Formula & Symmetry & System & Method & Remark & Result \\
\hline
YbHg$_2$(10$\bar{1}$1) surface & P6/mmm & film 10.6 angstroms in thickness & DFT-LDA & doubtful & DOS within ~0.2 eV of E$_F$ 0.707 states/eV per atom \\
AlB2-type scandium diboride & P6/mmm & barium on the scandium site, substituted fraction x = 1/8 & DFT (PBEsol) & - & ΔE$_{sub}$ 7.2 eV \\